DFT results

SnPt2O6, sheet by hybrid DFT (HSE06) -> ionization potential (IP) 8.2 eV
BeAg2SnSe4 [I-4], (100) surface, 8.8 Å film by r²SCAN+rVV10 -> ionization potential (IP) 5.1 eV